Simulation summary

crystal  theory  remark  E(substitutional B) − E(most stable B state there) [eV]  energy of interstitial B above the most favourable B configuration there [eV]
B lattice diffusion in bcc Mo  RPBE  the same calculation in r2SCAN missed its lab check  0.39  0.00